Computed values

crystal & space group & case & theory & remark & isotropic component of the phosphorus-31 hyperfine tensor [MHz] & ³¹P dipolar HFC A$_{dip}$ (A∥ = A$_{iso}$ + 2A_dip) [MHz] \\
\hline
3C-gallium phosphide & - & Ga-site Cr, charge -2, spin 5/2, about Td symmetry, nucleus: P with 4 Ga at 2.35 to 2.36 Å, 9.74 Å from the atom with the most spin, mean of 12 alike & PBEsol on HSE06 geometries & the isotropic part lacks core polarization; in a test radical the isotropic part was over 25% off the all-electron value & 2.55 & 0.11 \\
cubic indium phosphide & F$\bar{4}$3m & defect pair of a P vacancy defect and P-site N, charge 0, spin 1/2, about C1 symmetry, nucleus: P with 4 In at 2.54 to 2.58 Å, 6.64 Å from the atom with the most spin & PBEsol on HSE06 geometries & this charge is never the stable one; the isotropic part lacks core polarization; in a test radical the isotropic part was over 25% off the all-electron value & 64.8 & 5.62 \\
hafnon (hafnium silicate) & - & defect pair of a Si antisite on the Hf site and Si-site P, charge 0, spin 1/2, about C1 symmetry, nucleus: P with 4 O at 1.50 to 1.57 Å, part of the defect, 3.39 Å from the atom with the most spin & DD-PBE0 on HSE06 geometries & the isotropic part lacks core polarization & -0.19 & 1.90 \\